formula, method, result
CH₃N(CH₃)CH₂CH₂NCH₂ adsorbed on CoSi₂(110) exposing both Co and Si atoms, rev-vdW-DF2, ΔZPE of adsorption 0.1 eV; total net Bader charge summed over the adsorbate atoms -1.24 e; work function shift on adsorption at 1 adsorbate per 1.21 nm² -1.13 eV; highest unscaled harmonic adsorbate frequency ω_max 3044 cm-1
C₂H₂ on Ir(100), rev-vdW-DF2, ΔZPE of adsorption 0.08 eV; total net Bader charge summed over the adsorbate atoms -0.33 e; work function shift on adsorption at 1 adsorbate per 1.19 nm² -0.35 eV; highest unscaled harmonic adsorbate frequency ω_max 2999 cm-1
CH₃CHCHN(CH₃)CH₃ surface species on a Ni₂Al₃(101̄1) slab with aluminum termination, rev-vdW-DF2, ΔZPE of adsorption 0.03 eV; total net Bader charge summed over the adsorbate atoms -1.50 e; work function shift on adsorption at 1 adsorbate per 1.21 nm² -0.49 eV; highest unscaled harmonic adsorbate frequency ω_max 3017 cm-1
CHCCHCO adsorbed on RuAl(110) exposing both Al and Ru atoms, rev-vdW-DF2, ΔZPE of adsorption 0.05 eV; total net Bader charge summed over the adsorbate atoms -1.96 e; work function shift on adsorption at 1 adsorbate per 1.01 nm² -0.19 eV; highest unscaled harmonic adsorbate frequency ω_max 3056 cm-1